* interstitial H near the Si3N4/Si(001) interface, d = 1.5 Å from interface 1 into a-Si3N4, bonding: 1 N (q = +1), 1 Si (q = -1): TASK (remark: one site in one model; the same calculation in HSE06 missed its lab check) transition level above valence band of Si (+1/-1) 0.54 eV
* Hf(NEt2)4 adsorbed on dried amorphous SiO2, with strained, exposed Si and 1.4 free OH per nm², coverage 0.34 × 10¹⁴ cm⁻², molecular state: r²SCAN+rVV10 (remark: this method missed its lab check; one small patch, and a learned potential made the glass; the surface is metastable, as it has a lower form; at best metastable, as a reacted form is lower in r2SCAN+rVV10) adsorption energy (negative if bound) -1.64 eV
* Si(100)-(2×1):Cl with one Cl per dimer atom, etch step (*Si)2(*SiCl)SiCl + CF2(g) → (*Si)2SiCl-CF2-*SiCl (CF2 inserting into the Si-Si dimer bond), in-plane cell area of 1.18 nm²: r²SCAN+rVV10 length of the new Si-C bond in the product (shorter of two) 1.92 Å, length of the new Si-C bond in the product (longer of two) 1.92 Å
* a-Si3N4 with 4.3 NH2/nm² and 4.3 NH/nm², reaction [C2H3O2]* + MoO2(acac)2 → acac* + [C2H3O2]MoO2(acac) (MoO2(acac)2 = bis(acetylacetonato)dioxomolybdenum) at a full inhibitor layer of acetic acid (bound by AcOH + NH2* → C2H3O2* + NH3; 4.3 per nm²), surface cell area 1.16 nm², p = 10 Pa: transition-state theory on ωB97M-V//r²SCAN+rVV10 (remark: not checked against measurements; a higher saddle may lie on the way; from a constrained structure, not a true saddle; its edge-sharing tetrahedra may be unusually reactive; one patch of a glass that a learned potential made; the slab has a lower form; with estimated vibrations) log10 of the net rate per site in s⁻¹, ignoring competing reactions (150 °C) -27.3, log10 of the net rate per site in s⁻¹, ignoring competing reactions (250 °C) -22.9, log10 of the net rate per site in s⁻¹, ignoring competing reactions (350 °C) -19.9
* CCHCH(O)CCC on Ru(10-11): rev-vdW-DF2 (remark: this method missed its lab check) formation energy (against CH4(g), H2O(g) and H2(g)) 6.51 eV
* the gas-phase dissociative electron attachment e⁻ + Co(SiH3)(CO)2 → Co(SiH3)(CO)⁻ + CO: r²SCAN-D4//ωB97X-D3(BJ) (remark: not checked against measurements; a ground state's spin is unsure) thermochemical threshold energy at 0 K -0.48 eV
* amorphous mixed oxide of indium, gallium and zinc in the atomic proportions 4:2:3, Zn atom (bonded to 4 O at 1.90 to 2.00 Å), non-defective cell, melt-quench realization 1: LAK on r²SCAN geometries (remark: such values missed their lab check; a learned potential made the glass) quadrupole coupling C_Q of ⁶⁷Zn 26.2 MHz
* reaction Hf(N(CH3)2)2(NH)* → Hf(N(CH3)2)2N* + H* on Hf/N-terminated HfN(100): optB88-vdW//rev-vdW-DF2 (remark: the same calculation in rev-vdW-DF2 missed its lab check; the program warned about an electronic state) activation barrier from the adsorbed reactant 1.32 eV
* adsorbate-free CoSi2(111) cut to expose an intact Si-Co-Si sandwich layer, O atom (bonded to H and C) of intact adsorbed EtCOOH, at a coverage of 0.91/nm²: r²SCAN ΔSCF on r²SCAN+rVV10 geometries (remark: its lab check passed, but had no case like this; at best metastable, as a reacted form is lower) core-level O 1s binding energy (from the Fermi level, calibrated to one measured line) 533.44 eV
* the gas-phase abstraction SiH4 + OH → SiH3 + H2O: ωB97X-D3(BJ) Si-H distance (reacting bond in the first reactant) 1.48 Å, Si-H Mayer bond order (reacting bond in the first reactant) 0.96, Hirshfeld charge on the Si in the first reactant 0.29 e
* amorphous mixed oxide of indium, gallium and zinc in the atomic proportions 3:2:1, O atom (bonded to 2 Ga and 2 Zn at 1.83 to 2.16 Å), non-defective cell, melt-quench realization 1: LAK on r²SCAN geometries (remark: such values missed their lab check; a learned potential made the glass) quadrupole coupling C_Q of ¹⁷O -2.91 MHz
* polar dissociation of an isolated SnClI molecule to SnCl⁺ and I⁻ by electron impact: r²SCAN-D4//ωB97X-D3(BJ) (remark: not checked against measurements) thermochemical threshold energy at 0 K 7.00 eV
* the gas-phase dissociative ionization e⁻ + ZnCl → Zn + Cl⁺ + 2 e⁻: ωB97M-V//ωB97X-D3(BJ) (remark: not checked against measurements) thermochemical threshold energy at 0 K 15.11 eV
* monoclinic HfO2 [P21/c], Mg on Hf's site next to N on O's site, charge +2, spin 1/2, on the O site with 3 Hf at a mean 2.08 Å, about C1 symmetry, nucleus: Hf with 6 O at 2.00 to 2.26 Å and 1 N at 2.61 Å, 2.61 Å from the atom with the most spin: DD-PBE0 on HSE06 geometries (remark: the isotropic part lacks core polarization) isotropic ¹⁷⁷Hf hyperfine coupling a -13.0 MHz, axial ¹⁷⁷Hf hyperfine coupling b (A∥ = a + 2b) 2.69 MHz
* CH3C(CH2)CH3 adsorbed on Al/Sc-terminated Al3Sc(111): detailed balance with unit sticking on r²SCAN+rVV10//rev-vdW-DF2 (remark: the same calculation in rev-vdW-DF2 missed its lab check on binding energies) log10 of the desorption rate constant in s⁻¹ (200 °C) 9.4, log10 of the desorption rate constant in s⁻¹ (300 °C) 10.5, log10 of the desorption rate constant in s⁻¹ (400 °C) 11.2
* wurtzite AlN with Lu on 8.33% of the cation sites, (0001) film at +3% biaxial strain, one quasi-random Al44Lu4N48 cell, lowest unconstrained path found for polarization reversal in 48 formula units: DFT-PBEsol (remark: not checked against measurements) switching barrier 63.5 meV per formula unit
* amorphous mixed oxide of indium, gallium and zinc in the atomic proportions 1:3:2, O atom (bonded to 2 In, 1 Ga and 1 Zn; 3.38 Å from the defect) at interstitial H (charge +1; as a hydroxyl; nearest metals Zn at 2.4 Å, In at 2.4 Å, Zn at 2.5 Å, Zn at 2.7 Å and Zn at 2.7 Å): HSE06 on r²SCAN geometries (remark: such values missed their lab check; a learned potential made the glass) quadrupole coupling C_Q of ¹⁷O -2.73 MHz
* alpha-Al2O3 [#167], Na_{i}, charge +1, defect conc. 1E20 cm-3, w/o free-carrier scattering: HSE06 (partly with r²SCAN force constants) + T-matrix and Boltzmann transport (remark: the same calculation in r2SCAN missed its lab check on dopants that give free carriers; the defect's scattering is probably a little low) lattice thermal conductivity at 300 K (perpendicular to c) 31.9 W/(m K), lattice thermal conductivity at 300 K (along c) 33.2 W/(m K)
* CHNH2* → CHNH* + H* on Rh(111): optB88-vdW//rev-vdW-DF2 (remark: the same calculation in rev-vdW-DF2 missed its lab check) activation barrier from the adsorbed reactant 1.04 eV
* vapor-phase Ru(CO)3(PF3) splitting into neutral Ru(CO)2(PF3) and CO fragments: B2GP-PLYP-D3(BJ)//ωB97X-D3(BJ) (remark: not checked against measurements) bond dissociation energy at 0 K 1.86 eV
* reaction SiCH3* + H* → CH4* + Si* on Si-terminated tetragonal MoSi2(112) precovered with 14.5 O per nm², A = 1.24 nm²: r²SCAN+rVV10//rev-vdW-DF2 (remark: not checked against measurements; the surface itself rearranges; the layer rearranges into a higher form than its reference, and a lower one may exist; the layer has a lower arrangement that the search missed; may include a further rebuilding of the surface; the products may have a lower form, or attract) reaction energy (each species adsorbed separately) 1.40 eV
* gaseous ZnEt2(SMe2), name: (dimethyl sulfide)diethylzinc: B2GP-PLYP-D3(BJ)//ωB97X-D3(BJ) (remark: not checked against measurements; more diffuse functions might bind the anion more; the ion is at best metastable; a dipole-bound anion wouldn't show in this basis) adiabatic electron affinity (the anion is in loosely held pieces) -0.55 eV
* amorphous ternary oxide containing gallium and zinc in a mole ratio of 1 to 1, Zn atom (bonded to 5 O; 2.65 Å from the defect) at an O vacancy holding one H (charge -1; as H on metal; the missing O was bonded to 1 Ga and 3 Zn; nearest metals Ga at 1.5 Å, Zn at 1.7 Å, Zn at 1.8 Å, Zn at 2.0 Å and Ga at 3.3 Å): HSE06 on r²SCAN geometries (remark: such values missed their lab check; a learned potential made the glass; metals trap two of the electrons, and in HSE06 such forms are almost never as stable as charge +1) quadrupole coupling C_Q of ⁶⁷Zn 15.2 MHz
* reaction TiBr4(g) + Si2Cl6(g) → Ti(SiCl3)Br3(g) + SiBrCl3(g): ωB97X-D3(BJ) reaction entropy at 298 K and 1 bar 13.4 J/(mol K), zero-point contribution to the reaction enthalpy -0.6 kJ/mol
* Ce:ZrO2, tetragonal P42/nmc, 12.5% cation-site substitution, dopants ordered into adjacent cation planes in turn perpendicular to the polar-phase c axis, σ = 0, Zr28Ce4O64 supercell: r²SCAN+rVV10 volume per cation site 34.42 Å³
* pair of neutral V and Os atoms in vacuum, lowest potential curve found, separated-atom asymptote set to zero: scalar-relativistic PBE0 (remark: not checked against measurements) interaction energy (0.3 Å apart) 9721.4 eV, interaction energy (0.35 Å apart) 6484.8 eV, interaction energy (0.4 Å apart) 4419.8 eV, interaction energy (0.45 Å apart) 3087.5 eV, interaction energy (0.5 Å apart) 2216.2 eV, interaction energy (0.6 Å apart) 1209.9 eV
* pair of neutral Mn and Sn atoms in vacuum, lowest potential curve found, separated-atom asymptote set to zero: scalar-relativistic r²SCAN (remark: not checked against measurements) interaction energy (2.2 Å apart) -1.245 eV, interaction energy (2.4 Å apart) -1.859 eV
* reaction Mo(N(CH3)2)4* + O* → Mo(CH3NCH2)(N(CH3)2)3* + OH* on Mo(110): harmonic transition-state theory on RPBE//rev-vdW-DF2 log10 of the forward rate constant in s⁻¹ (200 °C, per site at unit coverages) 0.9, log10 of the forward rate constant in s⁻¹ (300 °C, per site at unit coverages) 3.1, log10 of the forward rate constant in s⁻¹ (400 °C, per site at unit coverages) 4.7, log10 of the backward rate constant in s⁻¹ (300 °C, per site at unit coverages) 2.3
* gaseous Ir(NO)⁺, doublet, cation of: nitrosyliridium: ωB97X-D3(BJ) Ir-N distance 1.727 Å
* one Bi atom on a free-standing octahedral (1T) TiS2 monolayer missing one S atom from its upper face: RPBE on r²SCAN+rVV10 geometries (remark: the same calculation in r2SCAN+rVV10 missed its lab check) binding energy (at its deepest site, against the free atom, positive if bound) 1.65 eV, energy relative to the free atom (at the transition state for passing through) 1.43 eV, energy relative to an adatom on the pristine sheet (at its deepest site) -0.64 eV, energy relative to an adatom on the pristine sheet (at the transition state for passing through) 2.44 eV
* amorphous TiO2 surface bearing 4.1 OH groups per nm², reaction O-H* + Hf(NMe2)4 → O-Hf(NMe2)3* + HNMe2 (Hf(NMe2)4 = tetrakis(dimethylamido)hafnium) at a full inhibitor layer of bis(dimethylamino)dimethylsilane (bound by SiMe2(NMe2)2 + H* → SiC4H12N* + C2H7N; 2.0 per nm²), less one molecule per cell,, surface cell area 1.46 nm², p = 10 Pa: transition-state theory on r²SCAN+rVV10 (remark: not checked against measurements; an unconfirmed saddle; one patch of a glass that a learned potential made; with estimated vibrations) log10 of the net rate per site in s⁻¹, ignoring competing reactions (150 °C) 2.4, log10 of the net rate per site in s⁻¹, ignoring competing reactions (250 °C) 3.8, log10 of the net rate per site in s⁻¹, ignoring competing reactions (350 °C) 2.7
* K atom dissolved interstitially in amorphous Y2O3, Fermi level at the middle of the band gap: DD-PBE0 on r²SCAN geometries (remark: not checked against measurements; a learned potential made the glass) most stable charge state 1 e